Simulation summary

At the transition-state theory on optB88-vdW//r²SCAN+rVV10 (no better than guessing on published processes) level, the initial uptake of tricarbonyl(trimethylenemethane)ruthenium after the inhibitor N,N-dimethylaniline (100 Pa; a full layer wherever it stays) on clean (0001) surface of ruthenium in comparison with amorphous SiO2 bearing 4.1 OH per square nanometer (precursor at 10 Pa) (remark: r2SCAN+rVV10 missed its lab check on sticking probabilities; first steps on ideal surfaces, not a film's selectivity; one patch of a glass that a learned potential made; the limits are for a further step that takes 1 s or no time; the reference surface relaxed to a lower form; the slab has a lower form; this approach missed its lab check on selectivity; uptake on Ru(0001) is rough) shows a lower limit of log10 of the uptake-rate ratio Ru(0001)/SiO2 at 250 °C of -8.1, a lower limit of log10 of the uptake-rate ratio Ru(0001)/SiO2 at 350 °C of -6.7, an orders of magnitude by which uptake on Ru(0001) is faster than on SiO2 at 250 °C, upper limit of -5.8 and an orders of magnitude by which uptake on Ru(0001) is faster than on SiO2 at 350 °C, upper limit of -2.8.